Q: What does r²SCAN+rVV10 give for glassy Ta2O5–ZrO2 (85.2 mol% Ta2O5, 14.8 mol% ZrO2) (remark: a learned potential made the glass)?
A: The mass density is 7.44 g cm⁻³.

Task: estimate the r²SCAN+rVV10 result for glassy (SnO2)0.83(Ga2O3)0.17 (remark: a learned potential made the glass).
Answer: mass density 6.23 g cm⁻³

Task: estimate the a learned potential result for glassy As40Te48.6S11.4 (at.%).
Answer: mass density 5.057 g cm⁻³, number density (ρ_N) 31.842 atoms/nm³ and average coordination number Z 2.529

Task: estimate the r²SCAN+rVV10 result for glassy (Nb2O5)0.504(TiO2)0.496 (remark: a learned potential made the glass).
Answer: mass density 4.258 g cm⁻³, modulus of elasticity in tension 80.097 GPa, average cation CN 5.553, average bond length 1.946 Å and ΔE_form -2.972 eV/atom

Q: What does r²SCAN+rVV10 give for glassy (HfO2)0.61(ZrO2)0.23(SrO)0.16 (remark: a learned potential made the glass)?
A: The mass density is 7.704 g cm⁻³, the modulus of elasticity in tension is 122.244 GPa, the average cation CN is 6.486, the average bond length is 2.195 Å and the ΔE_form is -3.672 eV/atom.

Task: estimate the r2SCAN meta-GGA result for a-W62Si38 (at.%) (remark: a learned potential made the glass).
Answer: mass density 13.8 g cm⁻³

Q: What does r2SCAN meta-GGA give for a-Mo49Al22Si29 (at.%) (remark: a learned potential made the glass)?
A: The mass density is 6.82 g cm⁻³.

Q: What does r²SCAN+rVV10 give for glassy (HfO2)0.75(Al2O3)0.25 (remark: a learned potential made the glass)?
A: The mass density is 7.51 g cm⁻³.

Q: What does r²SCAN+rVV10 give for amorphous Si75La11Ba8K6 oxide (remark: a learned potential made the glass)?
A: The mass density is 3.18 g cm⁻³.

Task: estimate the r²SCAN+rVV10 result for glassy Si0.59Ca0.41O0.85N0.5 (remark: a learned potential made the glass).
Answer: mass density 2.910 g cm⁻³, modulus of elasticity in tension 97.613 GPa, average cation CN 4.891, average bond length 2.074 Å and ΔE_form -2.472 eV/atom

Task: estimate the r²SCAN+rVV10 result for amorphous Ge22Sb10Se39Te29 (remark: a learned potential made the glass).
Answer: mass density 4.89 g cm⁻³

Q: What does r2SCAN meta-GGA give for a-Fe69Co18B13 (at.%) (remark: a learned potential made the glass)?
A: The mass density is 7.660 g cm⁻³, the average atomic coordination is 12.43, the average bond length is 2.502 Å and the ΔE_form is 0.044 eV/atom.